Simulation summary

Sn4Sc2Y [Immm] | DFT (r2SCAN) | volume 25.7 Å3/atom